| formula | space group | system | method | result |
|---|---|---|---|---|
| Ta3Ir2NiZnAl2 | Amm2 | - | DFT (PBEsol) | lowest optical phonon at the zone centre (negative if imaginary) 98.44 cm⁻¹; electrons' mean free path at 300 K 4.982 nm |
| GaAl2Sb3 | I-4m2 | P = 1.5 GPa | r2SCAN meta-GGA | lowest optical phonon at the zone centre (negative if imaginary) 60.46 cm⁻¹; mean lattice thermal conductivity at 300 K 42.23 W/(m K); lattice thermal conductivity across the c axis at 300 K 44.48 W/(m K); mean lattice thermal conductivity at 300 K with a single isotope of each element 43.20 W/(m K) |
| Zn2HgSbI3 | Pm | - | DFT (PBEsol) | lowest optical phonon at the zone centre (negative if imaginary) 19.18 cm⁻¹ |
| Sr2TiSnO6 | I4/m | - | HSE06 hybrid DFT | lowest optical phonon at the zone centre (negative if imaginary) -32.87 cm⁻¹ |
| AlB2-type ScB2 | P6/mmm | - | PET-OMAD-S (machine-learned potential) | lowest optical phonon at the zone centre (negative if imaginary) 414.0 cm⁻¹ |
| V6ZnSb | Pm-3 | - | PET-OMat-S (machine-learned potential) | lowest optical phonon at the zone centre (negative if imaginary) 90.24 cm⁻¹ |
| BaSn2Te3 | P-3m1 | - | AM05 | lowest optical phonon at the zone centre (negative if imaginary) 42.85 cm⁻¹ |
| YPdAg4 | F-43m | - | DFT (PBEsol) | lowest optical phonon at the zone centre (negative if imaginary) 39.78 cm⁻¹; electron-phonon coupling constant λ 0.501; electrons' mean free path at 300 K 6.380 nm |